At the DFT (r2SCAN) level, Pd₈Fe₂Te [C2/m] shows a resistivity times mean free path along worst axis of 18.7 ×10⁻¹⁶ Ω m² and a spin polarisation of current of 44 %.

At the r2SCAN+U+rVV10 level, CuRb₂Br₃Cl [Immm] shows a mean Bader basin volume (Rb) of 27.8 Å³, a mean Bader basin volume (Cu) of 11.3 Å³, a mean Bader basin volume (Br) of 37.7 Å³ and a mean Bader basin volume (Cl) of 26.9 Å³.

According to DFT (r2SCAN), Co₂Mg₃P₂ [Cmcm] has an energy of formation of -0.5 eV per atom.

At the DFT (r2SCAN) level, Sn₃PdNi₂Sc₃ [P6̄2m] shows an absorption of a small sphere in water (400 to 700 nm) of 13 μm²/μm³ and an absorption of a small sphere in water (700 to 1350 nm) of 3.9 μm²/μm³.

According to r2SCAN+rVV10, 119Sn Mössbauer spectroscopy of SnY₂I₂ [P3̄m1] has an isomer shift against CaSnO3 or SnO2 (Sn) of 1.85 mm/s, a quadrupole splitting (Sn) of 0.02 mm/s, a field gradient Vzz (Sn) of -0.28 ×10²¹ V/m² and a field gradient's asymmetry (Sn) of 0.00.

According to r2SCAN+rVV10, Bi₆Au₂Pt [P3̄1m] has a unscreened plasma energy of free electrons of 4.51 eV, a least unscreened plasma energy over polarisations of 4.24 eV, a lowest plasmon of 10.35 eV, a plasmonic quality −ε1/ε2 at 633 nm of 0.69, a sunlight absorbed by an opaque piece of 28 % and a daylight through a 10 nm film of 19 %.

According to DFT (r2SCAN), InAu₂Ca₆ [Immm] has a net moment of 0.0 μB per atom.

According to r2SCAN shifted to the HSE06 gap, HgSrO₂ [R3̄m] has a refractive index at long wavelengths of 1.91, an electronic permittivity of 3.66, a refractive index at 589 nm of 1.97, a birefringence at long wavelengths of 0.319, a birefringence at 589 nm of 0.359 and a Abbe number of 24.